First-principles data

crystal; symmetry; system; functional; result
Ag2InAlSe4; I-4; electrons; HSE06+SOC; "Seebeck coefficient (1e+18 cm⁻³ doping, 900 K) -394 μV K⁻¹; Seebeck coefficient (1e+19 cm⁻³ doping, 900 K) -206 μV K⁻¹; Seebeck coefficient (1e+20 cm⁻³ doping, 900 K) -72 μV K⁻¹"
HfSn2F8 (hafnium tin fluoride); C2/m; electron transport; HSE06+SOC; "Seebeck coefficient (1e+18 cm⁻³ doping, 900 K) -745 μV K⁻¹; Seebeck coefficient (1e+19 cm⁻³ doping, 900 K) -547 μV K⁻¹; Seebeck coefficient (1e+20 cm⁻³ doping, 900 K) -348 μV K⁻¹; Seebeck coefficient (1e+21 cm⁻³ doping, 900 K) -150 μV K⁻¹"